DFT results

According to HSE06 with spin-orbit coupling, the gallium antimonide GaSb has an E_inv (HSE06, negative for inverted bands) of 0.64 eV, a spin-orbit splitting of the valence top by HSE06 of 0.78 eV and a height of the fourfold level over the branch point by HSE06 of 0.18 eV.